{"formula": "Ca6MnN5", "sg": "P63/mcm", "xc": "DFT-r2SCAN", "shear strain at the peak stress [%]": 35, "ideal shear strength of the (001) planes along a [GPa]": 8.36}
{"formula": "La2SnTe", "sg": "I41/amd", "xc": "the RPA on the volume (on r²SCAN's orbitals)", "volume by the RPA [Å³ per atom]": 34.04}
{"formula": "Mn3O4 (manganese(II,III) oxide)", "sg": "I41/amd", "xc": "DFT-r2SCAN", "shear modulus [GPa]": 48, "Young's modulus [GPa]": 130}
{"formula": "Nb2Mn3Co", "sg": "P63/mmc", "case": "double counting: fixed, bands: r2scan, kelvin: 300", "xc": "r²SCAN+DMFT at 300 K with a fixed double counting", "magnetic ions' share of the states at the poorer edge of the gap by DMFT, taken as 0 if there is no gap or a wide band sets it [%]": 0.00}
{"formula": "PaUC2", "sg": "R-3m", "xc": "DFT-r2SCAN", "largest atomic moment [μB]": 0.82, "magnetisation [T]": 0.00, "size of the spin polarisation at Fermi level [%]": 0.00, "lead of parallel spins over the best other order [meV per magnetic atom]": -18}
{"formula": "α-copper indium diselenide", "xc": "DFT-r2SCAN", "formation energy [eV/atom]": -0.56, "expt.": "formation enthalpy = -200 kJ/mol"}
{"formula": "LiMnO4·3H2O", "sg": "P63mc", "xc": "r²SCAN+rVV10", "formation energy [eV/atom]": -1.27}
{"formula": "CuFe2GaTe4", "sg": "I-42m", "xc": "r²SCAN+rVV10", "formation energy [eV/atom]": -0.13}
{"formula": "Ag3BiTe3", "sg": "R-3", "xc": "DFT-HSE06", "calculated least direct gap [eV]": 1.40}
{"formula": "C15 RbBi2 (311) surface", "xc": "DFT-r2SCAN", "remark": "perhaps lowered by a distortion", "surface energy [J/m2]": 0.21}
{"formula": "Ho3ScO6", "sg": "R-3", "xc": "r²SCAN+rVV10", "volume [Å³/atom]": 13.8}
{"formula": "GaAl2N3", "sg": "Cmc21", "xc": "DFT-r2SCAN", "bulk modulus [GPa]": 206}